Calculated properties

Task: estimate the r2SCAN result for IrMo3Ta4 (Pmmm, No. 47).
Answer: G 103 GPa, modulus of elasticity 272 GPa, Poisson's ratio σ 0.32, mass per unit volume 15.2 g/cm3, modulus of hydrostatic compression 255 GPa and elastic anisotropy (universal index) 0.21

Q: What does r2SCAN shifted to the HSE06 gap give for BEu2IN2 (R-3m, No. 166)?
A: The long-wavelength index of refraction is 2.21, the electronic part of the relative permittivity (ε_el) is 4.89, the n at 589 nm is 2.50, the optical birefringence (λ → ∞) is 0.097, the birefringence Δn at 589 nm is 0.201 and the direct optical absorption onset E_onset at 1 μm⁻¹ is 2.19 eV.

Q: What does r2SCAN give for Co3Ge4 (C2/m, No. 12)?
A: The volume dependence of the magnetic moment, ∂ln m/∂ln V is 2.40 and the modulus of hydrostatic compression is 129 GPa.

Task: estimate the r2SCAN result for Mg2Ru5GaSi2 (P4/mbm).
Answer: nearest-neighbour bond length d(Ru–Si) 2.34 Å, nearest-neighbour bond length d(Ru–Ga) 2.56 Å and nearest-neighbour bond length d(Mg–Si) 2.72 Å

Task: estimate the r2SCAN result for O9P3Rh (Cc, No. 9).
Answer: 4d-projected electron count per Rh site in the occupied bands 7.2, Rh 4d-band center vs. VBM (occupied states) -2.02 eV, 3p-projected electron count per P site in the occupied bands 1.0, P 3p-band center vs. VBM (occupied states) -7.06 eV, 2p-projected electron count per O site in the occupied bands 4.8 and O 2p-band center vs. VBM (occupied states) -4.63 eV

Task: estimate the r2SCAN result for BaSrAu4 (P6/mmm).
Answer: density of states at the Fermi energy 0.31 per eV per atom

Q: What does r2SCAN give for GaS5Y5 (C2/m, No. 12) (remark: metallic, and in good metals electrons carry most of the heat)?
A: The bulk-to-shear modulus ratio is 1.50, the speed of longitudinal sound waves is 5.52 km/s, the transverse acoustic velocity is 3.27 km/s, the mean sound velocity v_m is 3.63 km/s, the Debye temperature is 373 K and the κ_L,min is 0.80 W m⁻¹ K⁻¹.

Q: What does r2SCAN give for Li2OPY (P4/mmm, No. 123)?
A: The hole effective mass in the ab plane is 0.12 m_e.

Q: What does r2SCAN+rVV10 give for ZnRe2O8·4H2O (P-1, No. 2)?
A: The average QTAIM atomic volume of Zn is 8.6 Å^3, the average QTAIM atomic volume of Re is 11.2 Å^3, the average QTAIM atomic volume of O is 17.1 Å^3 and the average QTAIM atomic volume of H is 1.8 Å^3.

Q: What does r2SCAN give for Al9FeMg3Si5 (P-62m, No. 189)?
A: The abs. cross section per particle volume (small sphere in water, 400–700 nm) is 6.1 μm²/μm³ and the abs. cross section per particle volume (small sphere in water, 700–1350 nm) is 3.5 μm²/μm³.

Task: estimate the r2SCAN+rVV10 result for La6RhTe2 (P-62m).
Answer: heat of formation -1.01 eV atom⁻¹

Q: What does r2SCAN give for AlCoMnRu (F-43m, No. 216) (remark: metallic, and in good metals electrons carry most of the heat)?
A: The bulk-to-shear modulus ratio is 1.61, the speed of longitudinal sound waves is 6.45 km/s, the transverse acoustic velocity is 3.76 km/s, the mean sound velocity v_m is 4.17 km/s, the Debye temperature is 533 K and the κ_L,min is 1.4 W m⁻¹ K⁻¹.

Q: What does r2SCAN give for Hf4Ni15Al (P4/mmm)?
A: The net magnetic moment μ is 0.01 μB per atom.

Task: estimate the r2SCAN result for caesium lithium sulphate (CsLiSO4) (Pnma, No. 62).
Answer: principal EFG component V_zz at the Cs site 4.77 ×10²¹ V/m², EFG asymmetry parameter η at the Cs site 0.05, absolute value of eQV_zz/h at the cesium nucleus 0.396 MHz, highest Cs NQR frequency 0.085 MHz, principal EFG component V_zz at the Li site 0.039 ×10²¹ V/m² and EFG asymmetry parameter η at the Li site 0.73

Q: What does r2SCAN give for MoMn4Ru (F-43m)?
A: The first-neighbor distance r(Mn–Mn) is 2.40 Å, the nearest-neighbour bond length d(Mn–Ru) is 2.83 Å and the nearest-neighbour bond length d(Mo–Mn) is 2.83 Å.

Task: estimate the r2SCAN result for AmB2HfO6 (R-3c, No. 167).
Answer: ΔE_hull 18 meV per atom, E_coh 6.89 eV atom⁻¹, mass per unit volume 7.35 g/cm3 and formation energy E_f calculated with spin–orbit coupling (SOC) -3.060 eV atom⁻¹

Task: estimate the r2SCAN result for As2AuSr (Cmcm, No. 63).
Answer: abs. cross section per particle volume (small sphere in water, 400–700 nm) 21 μm²/μm³ and abs. cross section per particle volume (small sphere in water, 700–1350 nm) 7.4 μm²/μm³

Task: estimate the r2SCAN result for MgNiGa (Imma).
Answer: Ni-3d N(E_F) per eV per Ni atom 0.38, Ga-4s N(E_F) per eV per Ga atom 0.029 and Ga-4p N(E_F) per eV per Ga atom 0.33

Task: estimate the r2SCAN result for AuBe4Cu (F-43m, No. 216).
Answer: absorptive part of the interband relative permittivity at 3 eV 12 and absorptive part of the interband relative permittivity at 5 eV 9.4

Task: estimate the r2SCAN result for BaCuGa2Si (Imm2, No. 44).
Answer: absorptive part of the interband relative permittivity at 3 eV 15 and absorptive part of the interband relative permittivity at 5 eV 8.2

Q: What does r2SCAN+rVV10 give for C18H8N2 (P21/c)?
A: The theoretical a_V (lowest direct gap) is 0.74 eV and the modulus of hydrostatic compression is 10.3 GPa.

Q: What does r2SCAN give for BiCa5Pd2 (I4/mcm, No. 140)?
A: The absorptive part of the interband relative permittivity at 0.5 eV is 51, the absorptive part of the interband relative permittivity at 0.75 eV is 35, the absorptive part of the interband relative permittivity at 1 eV is 20, the absorptive part of the interband relative permittivity at 1.25 eV is 13, the absorptive part of the interband relative permittivity at 1.5 eV is 13 and the absorptive part of the interband relative permittivity at 2 eV is 9.5.

Task: estimate the r2SCAN result for K2HoWO4(PO4) (Ibca) (remark: 4f levels left out).
Answer: ΔE_hull 0.0 meV per atom, mass per unit volume 4.76 g/cm3 and formation energy E_f calculated with spin–orbit coupling (SOC) -2.823 eV atom⁻¹

Q: What does r2SCAN+rVV10 give for SeTe2 (P6_3mc, No. 186)?
A: The conduction-band density-of-states effective mass is 0.47 m_e, the effective DOS N_c (T = 300 K) is 8e+18 per cm³, the energy separation to the next conduction band is 0.38 eV, the hole effective mass is 0.42 m_e, the density-of-states mass m_d* for holes is 2.2 m_e and the hole effective density of states (Nv) at room temperature is 8.4e+19 per cm³.